formula	symmetry	case	method	mean density of states in a window of roughly ±0.2 eV centred on E_F [states/eV per atom]
tetragonal AuPtCa4	P4/mmm, No. 123	(101) facet, 8.1 Å thin film	r2SCAN+D3(BJ)	0.429
NiCuAl	Cmcm	-	HSE12s	0.208